## α-quartz SiO2(10-10) with 7.6 vicinal silanols per nm², reaction O-H* + Si2Cl6 → O-Si(SiCl3)Cl2* + HCl (first ligand exchange; SiCl3 = trichlorosilyl), 1.31 nm² cell
transition-state theory on rev-vdW-DF2//r²SCAN+rVV10 results
remark: r2SCAN+rVV10 missed its lab check on barriers
base-10 log of the elementary-step rate constant, in s⁻¹, from the adsorbed initial state at 300 °C: 6.1
base-10 log of the elementary-step rate constant, in s⁻¹, from the adsorbed initial state at 400 °C: 7.0

## amorphous oxide with a metal composition of In:Ga:Zn = 5:1:6, O atom (bonded to 2 In and 2 Zn; 3.93 Å from the defect) at interstitial H (charge +1; as a hydroxyl; nearest metals Zn at 2.5 Å, Zn at 2.5 Å, Zn at 2.5 Å, Zn at 2.6 Å and Zn at 2.8 Å)
LAK on r²SCAN geometries results
remark: such values missed their lab check; a learned potential made the glass; includes a lasting rearrangement of the glass
¹⁷O quadrupolar coupling constant C_Q: 3.92 MHz

## adsorbed Si atom on the Pd(111) surface, Si at its most stable site, 1.7 atoms/nm²
rev-vdW-DF2 results
maximum relaxation distance of any host atom: 0.07 angstrom
lattice distortion energy of the host: 0.06 eV

## a-In₂O₃, O atom (bonded to 3 In; 3.61 Å from the defect) at interstitial H (charge -1; as a hydroxyl; nearest metals In at 2.6 Å, In at 2.7 Å, In at 2.8 Å, In at 3.5 Å and In at 3.6 Å)
r2SCAN results
remark: not checked against measurements; a learned potential made the glass; the structure isn't a minimum in HSE06; it may ionize in a larger cell; metals trap two of the electrons, and in HSE06 such forms are almost never as stable as charge +1; includes a lasting rearrangement of the glass; without the cell's charged background, about 0.2 eV higher per unit of positive charge; with the core hole its sign may differ
initial-state O 1s core-level binding energy shift relative to the O average in the defect-free film: -0.29 eV
initial-state O 1s core-level shift (CLS) from the same atom's binding energy in the pristine structure: 0.01 eV

## decomposition of surface-bound Rh(cyclo-C(CH₂)CHCHCHCH) to adsorbed Rh and adsorbed cyclo-C(CH₂)CHCHCHCH on rhodium (100)
rev-vdW-DF2 results
remark: this method missed its lab check; an adsorbate's ring lies on the surface, and has nearly left its metal
activation energy (E_a) relative to the adsorbed reactant state: 0.69 eV

## amorphous Al₂O₃/amorphous InGaZnO₄ heterostructure, Ga atom (bonded to 1 H at 1.70 Å and 4 O at 1.88 to 1.95 Å; bonded to the added H; 0.8 Å into the amorphous InGaZnO4 from the interface) at an O vacancy with added 2 H (charge +2; 1.7 Å into the amorphous InGaZnO4 from the interface) in a stack
HSE06 ΔSCF results
remark: atoms' shifts narrowly missed their lab check; one small model of the interface
defect-induced shift in the Ga 2p binding energy of the same atom: 0.74 eV

## amorphous In-Zn oxide (In:Zn = 2:1), O atom (bonded to 3 In; 2.53 Å from the defect) at an O vacancy (charge 0; the missing O was bonded to 4 In; nearest metals In at 2.0 Å, In at 2.0 Å, In at 2.5 Å, In at 2.6 Å and In at 3.3 Å)
r2SCAN results
remark: such values missed their lab check; a learned potential made the glass; it may ionize in a larger cell; includes a lasting rearrangement of the glass
¹⁷O quadrupolar coupling constant C_Q: 4.86 MHz
electric field gradient asymmetry parameter: 0.43

## gas-phase oxidative addition of HI to CoCl₂ to form CoHCl₂I
r²SCAN-D4 on a saddle from the learned potential OrbMol-v2 results
remark: not checked against measurements; DFT didn't confirm this saddle
transition-state electronic energy relative to the separated reactants (quartet path): 72.2 kJ/mol

## Si0.5Ge0.5(100)-(2×1), with one Cl on each dimer atom, etch step (*Si)GeCl3 + *Si-Cl → *Si-*Si + GeCl4(g), where the two that stay were already bonded before the step (GeCl4 leaving, with a neighbour's Cl; once the site has reacted with 2 HCl), at the Ge that starts bonded to Cl at 2.15, Cl at 2.16, Cl at 2.16 and Si at 2.45 Å, whose 2.45 Å bond breaks, 1.22 nm² cell
RPBE//r²SCAN+rVV10 results
remark: r2SCAN+rVV10 missed its lab check on barriers; a higher saddle may lie on the way; includes the strain of a crowded layer; may include the relief of strain in an etched pit; one random arrangement of the alloy; the saddle covers only part of the step
ΔE‡_rev (adsorbed products → TS): 0.07 eV

## O_i near the m-ZrO₂(001)/a-SiO₂ interface, 4.1 Å into the amorphous SiO2 from interface 1, bonded to 2 Si at charge 0, bonded to 2 Si at charge -2, Fermi level at the VBM of monoclinic ZrO2, against O2 molecules
HISS results
remark: one site in one model; the defect moves or rebonds away from this site; not checked against measurements
defect formation energy in charge state 0: 1.27 eV
defect formation energy in charge state -1: 5.37 eV

## polar o-ZrO₂ with 12.5% of the cations replaced by Al and 3.12% of the O sites left vacant as compensation, lattice-matched to the polar phase's (111) plane under 0% biaxial strain, own minimum-energy orientation, cation disorder from a single Zr₂₈Al₄O₆₂ SQS
LDA results
remark: not checked against measurements; the best-oriented polar phase is strongly distorted
shortest cell edge in the pseudocubic setting: 4.967 angstrom
intermediate edge length of the pseudocubic cell: 5.022 angstrom
longest pseudocubic axis: 5.168 angstrom

## Ta-substituted SrZrO₃ perovskite (2 Ta replacing Zr, 1 Sr vacancy, 8-f.u. cell), minimum-energy configuration among those sampled, fully optimized, P1 symmetry, a ≤ b ≤ c in pseudocubic notation
PBEsol results
remark: not checked against measurements; includes local shifts around the defects
mean polar off-centring of zirconium along the a axis: 0.002 angstrom
mean Zr polar displacement along the b axis: 0.009 angstrom
mean Zr polar displacement along the c axis: 0.024 angstrom

## Os on Pt's site in free-standing monolayer 1T-PtS2
rev-vdW-DF2 results
ground-state charge for electron chemical potential at midgap: 0.00 e

## gas-phase dissociative electron attachment e⁻ + La(NH2)(NMe2)2 → La(NH2)(NMe2) + NMe2⁻
PBE0-D3(BJ)//ωB97X-D3(BJ) results
remark: not checked against measurements
thermochemical threshold at 0 K: 2.93 eV

## reaction Al(CH3)2Cl* → Al(CH3)Cl* + CH3* on Al-terminated γ-TiAl(110) precovered with 17.5 Al per nm², 1.37 nm² of surface per periodic cell
harmonic transition-state theory on optB88-vdW//rev-vdW-DF2 results
remark: the same calculation in rev-vdW-DF2 missed its lab check on clean surfaces' barriers; an adsorbed state may be short-lived; the barrier may be too high, as the path starts above the reactants' lowest state; may be too fast, as any rise to the separated fragments isn't counted
log10(k_f/s⁻¹) at 200 °C: 5.7
log10(k_f/s⁻¹) at 300 °C: 6.8
log10(k_f/s⁻¹) at 400 °C: 7.6

## subsurface interstitial N beneath the ferromagnetic Ni(111) surface, 2.1 × 10¹⁴ N atoms/cm², most stable position in the 2.15–4.3 Å depth range
r²SCAN+rVV10 on rescaled rev-vdW-DF2 geometries results
remark: the same calculation in rev-vdW-DF2 missed its lab check on pure metals
ΔE_abs for NH₃(g) → N(abs) + 3/2 H₂(g) (negative if exothermic): 1.88 eV
ΔE vs. N(ads): 1.08 eV

## WF₆ on H-terminated Ge(110), all top-layer Ge dangling bonds capped by H, molecular adsorption, coverage 0.74 nm⁻²
r²SCAN+rVV10 results
remark: the gap nearly closes, so it's sensitive to the cell and method
Bader charge on the adsorbate (net, positive for electron loss): -0.11 e
shift in the local vacuum level above the surface upon adsorption: 0.24 eV

## surface reaction MoO₂I₂(ads) + BH₂(ads) → MoO₂I(ads) + BH₂I(ads) on Mo(111)
harmonic transition-state theory on RPBE//rev-vdW-DF2 results
remark: a bond is so stretched that an adsorbate may be little more than its pieces; the path's real top is probably higher; only an estimate, as no saddle converged
log10 of the forward rate constant in s⁻¹ at 200 °C, per site at unit coverages: -20.4
log10 of the forward rate constant in s⁻¹ at 300 °C, per site at unit coverages: -14.2
log10 of the forward rate constant in s⁻¹ at 400 °C, per site at unit coverages: -9.8

## the reaction SiHCl3* → SiHCl2* + Cl* on Si-terminated C54-TiSi2(111) precovered with 8.8 CH3 per nm², 1.36 nm² cell
r²SCAN+rVV10//rev-vdW-DF2 results
remark: the same calculation in rev-vdW-DF2 missed its lab check on clean surfaces' barriers; the surface itself rearranges; the layer rearranges into a higher form than its reference, and a lower one may exist; may include a further rebuilding of the surface; a lower path may have been missed
activation energy (E_a) relative to the adsorbed reactant state: 2.36 eV
transition-state level on the energy profile, with the gas-phase reactant as zero: 1.96 eV

## gas-phase ligand exchange Rh(EtCp)(CO)2 + AlH3 → RhH(CO)2 + AlH2(EtCp)
r²SCAN-D4//ωB97X-D3(BJ) results
remark: not checked against measurements
ΔH_rxn at 298 K: 95.8 kJ/mol

## monoclinic ZrO₂(1̄11), bare, reaction Ti(NMe2)4 → Ti(NMe2)3* + NMe2* (dissociative adsorption), calculated in a cell of 1.33 square nanometers
rev-vdW-DF2//r²SCAN+rVV10 results
remark: r2SCAN+rVV10 missed its lab check on barriers; a higher saddle may lie on the way
activation energy from the adsorbed state: 0.69 eV
E(TS) − E(separated reactants): -1.82 eV
reverse barrier height: 0.05 eV
largest energy rise from any state to any later state along the reaction coordinate: 0.69 eV

## CoAl in Pm-3m, under a constant hydrostatic pressure of 4 GPa, in tension along [111], other stresses relaxed, stress and strain counted from the hydrostatic state
r2SCAN results
remark: run without spin, though a magnetic state lies lower at the highest stress
lowest vibrational frequency of a small supercell strained 20% in tension (rigid translations removed, imaginary shown as negative): 2.34 THz

## fluorinated monoclinic HfO2(-111), with 18.3 F per nm², O atom (bonded to O) of intact adsorbed O3, coverage 0.76 per nm²
HSE06 ΔSCF on r²SCAN+rVV10 geometries results
remark: not checked against measurements; the surface is metastable, as it has a lower form; less sure, as electrons probably drifted into a level that the hole pulls down
BE(O 1s) − BE(O 1s, O bonded to O in O₃ gas): -0.79 eV

## Nb5B6 in Cmmm, with the a axis shorter than b
PBEsol + Boltzmann transport results
remark: the same calculation in r2SCAN missed its lab check
electrical resistivity due to phonon scattering at 673 K, current along a: 27.9 μΩ-cm
phonon-limited electrical resistivity along b at 673 K: 31.6 μΩ-cm
ρ_ph along the c axis at 673 K: 34.9 μΩ-cm
direction-averaged phonon-limited resistivity at 673 K: 31.2 μΩ-cm